DFT results

Compound & Symmetry & Functional & C$_{44}$ [GPa] \\
\hline
hexagonal Hg$_2$Ga & P$\bar{6}$2m & PET-OMat-S (machine-learned potential) & 3.08 \\
wurtzite beryllium sulfide & - & MACE-MPA-0 (machine-learned potential) & 44.98 \\